## NbCsNa2O4 in I-42m
r2SCAN+D3(BJ) results
formation energy per atom: -2.40 eV/atom

## PtLaAsO6 in P312
MACE-MPA-0 (machine-learned potential) results
formation energy per atom: -1.87 eV/atom

## La2PdCuAl4 in Amm2
N12 results
formation energy per atom: -0.60 eV/atom

## ZrAuGe2 in P4/nmm
r2SCAN+D3(BJ)+SOC results
formation energy per atom: -0.47 eV/atom

## InCdAsS in R3m
PBEsol results
formation energy per atom: -0.39 eV/atom

## TaTiBa2O6 in Fm-3m
r2SCAN+rVV10 results
formation energy per atom: -3.44 eV/atom

## MnHfSc2 in P4/mmm
MACE-MPA-0 (machine-learned potential) results
formation energy per atom: 0.11 eV/atom

## MoLaNAs in P4/nmm
PBEsol results
formation energy per atom: -0.72 eV/atom